DFT results

According to DFT-LDA, a (0 0 1) slab of FeSi-type CrSi (d$_{slab}$ = 6.8 Å) (remark: doubtful) has a work function φ of 4.63 eV. Experiment gives CrSi (P213) a work function of 3.47 eV (298 K).
According to DFT (PBE), a (10$\bar{1}$0) slab of ordered W$_{0.5}$Mo$_{0.5}$N in No. 164 (d$_{slab}$ = 7.3 Å) has a work function φ of 4.57 eV.
According to revPBE, a (1 1 0) slab of B2 MnNi (d$_{slab}$ = 8.1 Å) has a work function φ of 4.27 eV.
At the DFT (PBEsol) level, a (11$\bar{2}$0) slab of AlCuNi in No. 156 (d$_{slab}$ = 5.3 Å) shows a work function φ of 4.34 eV.
According to r2SCAN meta-GGA, a (1 1 0) slab of Hg$_{2}$K in No. 74 (d$_{slab}$ = 6.5 Å) (remark: doubtful) has a work function φ of 2.69 eV.
At the DFT (PBE) level, a (11$\bar{2}$0) slab of CSi$_{3}$ in No. 160 (d$_{slab}$ = 5.1 Å) shows a work function φ of 5.03 eV.
At the r2SCAN meta-GGA level, a (1 0 0) slab of BaSi in No. 63 (d$_{slab}$ = 4.9 Å) shows a work function φ of 2.35 eV.
According to DFT (PBEsol), a (1 0 0) slab of Mo$_{2}$WTa$_{2}$ in No. 12 (d$_{slab}$ = 6.5 Å) has a work function φ of 3.70 eV.
According to DFT (PBE), a (0 1 0) slab of ordered Ta$_{0.5}$Nb$_{0.5}$P in No. 8 (d$_{slab}$ = 6.7 Å) has a work function φ of 4.78 eV.
According to PBE+D3(BJ), a neutral Sb monovacancy (next to 2 S, 3 Se and 1 Te) in a sheet of Sb$_{4}$SSe$_{2}$Te$_{3}$ (20 atoms/cell) (remark: doubtful) has a work function φ of 5.16 eV.
At the DFT (PBEsol) level, a (11$\bar{2}$0) slab of hexagonal close-packed Lu (d$_{slab}$ = 6.9 Å) shows a work function φ of 3.07 eV. As measured, Lu (P63/mmc) has a work function of 3.15 eV.
According to DFT (PBE), a (0 0 1) slab of NiSi in No. 59 (d$_{slab}$ = 9.4 Å) has a work function φ of 4.64 eV. As measured, NiSi (Pnma) has a work function of 4.84 eV.
According to DFT (PBEsol), a (100) film of Ni2GeSi (about 9 Å thick) has a work function φ of 4.67 eV.
According to DFT (PBE), a (1 0 0) slab of Pb$_{2}$TiBeCa in No. 129 (d$_{slab}$ = 6.7 Å) has a work function φ of 3.77 eV.
At the DFT (PBEsol) level, a (1 0 0) slab of ordered Hf$_{0.5}$Ti$_{0.5}$B in No. 31 (d$_{slab}$ = 7.8 Å) shows a work function φ of 3.79 eV.
According to DFT (PBEsol), the (110) surface of VCo2Al in Fm-3m (6.0 Å film) has a work function φ of 4.76 eV.
At the DFT (PBEsol) level, a (1 0 0) slab of NbSiAs in No. 129 (d$_{slab}$ = 8.7 Å) shows a work function φ of 4.60 eV.
According to DFT (PBEsol), the (100) surface of GeSi3 in C2 (13.5 Å film, hydrogen-capped) has a work function φ of 4.15 eV.
At the DFT (PBE) level, a film with its surfaces parallel to the (001) planes of Ag$_{2}$Pd (slab thickness ca. 9 Å, Miller indices {110} in the underlying cubic lattice, Cu substitution at the outermost Ag positions) shows a work function φ of 4.66 eV.
According to DFT (PBE), a (1 0 0) slab of Nb$_{2}$HfC$_{3}$ in No. 12 (d$_{slab}$ = 9.6 Å) has a work function φ of 3.67 eV.
At the DFT (PBE) level, a (10$\bar{1}$0) slab of InNbScC in No. 186 (d$_{slab}$ = 8.4 Å) shows a work function φ of 3.51 eV.
At the DFT (PBE) level, a film with its surfaces parallel to the (100) planes of ordered W$_{0.6}$Mo$_{0.4}$ (slab thickness ca. 13 Å, Miller indices {211} in the underlying cubic lattice, Ru substitution at the outermost W positions) shows a work function φ of 4.58 eV.
According to DFT (PBEsol), a (0 0 1) slab of rock-salt InAs (d$_{slab}$ = 16.9 Å) has a work function φ of 4.58 eV. Experimentally, InAs (F-43m) has a work function of 5.07 eV.
According to rVV10, a (1 0 0) slab of ordered W$_{0.5}$Mo$_{0.5}$ in No. 65 (d$_{slab}$ = 11.1 Å) has a work function φ of 4.38 eV.
According to DFT-LDA, an ultrathin sheet of NiSe in No. 129 (1-layer-thick film) (remark: doubtful) has a work function φ of 4.59 eV.
According to rev-vdW-DF2, a (11$\bar{2}$0) slab of Cd$_{3}$S$_{2}$Te in No. 164 (d$_{slab}$ = 6.0 Å) has a work function φ of 5.01 eV.
According to DFT (PBE), a (0 1 0) slab of PbSnSi$_{4}$Ge$_{6}$ in No. 8 (d$_{slab}$ = 6.1 Å) has a work function φ of 4.53 eV.
According to DFT (PBEsol), I at the Se position (site 1 of 3) in a sheet of Sb$_{2}$Se$_{3}$ (16.7% I substitution) (remark: doubtful) has a work function φ of 4.30 eV.
At the PBEsol+D3(BJ) level, a film with its surfaces parallel to the (110) planes of AlSb (slab thickness of about 8 Å) shows a work function φ of 4.89 eV.
At the DFT (PBE) level, Ag at the Sn position in a sheet of ordered Ge$_{0.5}$Sn$_{0.5}$I$_{2}$ (16.7% Ag substitution) shows a work function φ of 5.81 eV.
At the r2SCAN meta-GGA level, vanadium at the Mo position (site 2 of 3) in a sheet of Mo$_{3}$TaSe$_{8}$ (substitution level 1/9) shows a work function φ of 5.54 eV.
At the r2SCAN+rVV10 level, a (10$\bar{1}$0) slab of WAs in No. 186 (d$_{slab}$ = 7.9 Å) shows a work function φ of 4.53 eV.